First-principles data

According to DFT-r2SCAN, a Zn dopant on an Al site (site 3 of 4) in GaAl4P2As3 (Cm) (1 of 12 replaced) has a lattice constant a of 13.11 Å, a lattice constant b of 3.949 Å, a lattice constant c of 9.672 Å, a mean distance from the doped site to its 4 nearest neighbours of 2.414 Å and a change in volume per atom of -0.153 %.

At the DFT-HSE06 level, Ag substituting for Cd (site 2 of 3) in Cd3Zn3SeTe5 (P1) (1 in 6) shows a computed widest gap near the Fermi level of 1.008 eV and a computed gap between filled and empty levels of 0.000 eV.

At the DFT-r2SCAN level, a neutral Pd vacancy in BaPdGeSi2 (I4mm) (cell size N_atoms = 45) shows a density of states within about 0.4 eV of the Fermi level of 0.352 states/eV per atom.

At the DFT-HSE06 level, a (100) slab of Ta2NbGa2 (P4/mbm) (thickness t = 3.4 Å) shows a work function of 4.53 eV.

According to DFT-PBEsol, Bi substituting for Mn in L10 MnPd (P4/mmm) (1 in 16) has a density of states within about 0.4 eV of the Fermi level of 0.496 states/eV per atom, a spin polarisation near the Fermi level of 3.67 %, a net spin moment of the cell of 3.604 μB and a largest spin moment on one atom of 3.794 μB.

According to vdW-DF-cx, a (110) film of MgZrNi2 (about 9 Å thick, with Al for the outermost Mg) has a density of states within about 0.2 eV of the Fermi level of 0.688 states/eV per atom.

According to HSE12+SOC, the (010) surface of Cd2HgSe2Te (Imm2) (11.1 Å film) (remark: doubtful: it includes the strain energy of another functional's geometry) has a surface energy of 0.25 J/m².

According to DFT-HSE06, the (010) surface of CdZn2Te3 (Imm2) (6.6 Å film) has a computed smallest direct gap of 2.454 eV.